First-principles data

compound & space group & functional & density of electronic states g(E) within roughly 0.2 eV on either side of the Fermi level [states/eV per atom] & Voigt–Reuss–Hill shear modulus [GPa] & VRH-averaged elastic modulus E [GPa] & unscreened plasma energy averaged over polarisation directions [eV] & bulk resistivity × MFP, directional mean [10⁻¹⁶ Ω m²] & Poisson's ratio (Voigt–Reuss–Hill average) \\
\hline
Ba2Ga3In & #8 & PBEsol & 0.176 & 28.73 & 68.83 & 2.595 & 45.16 & 0.198 \\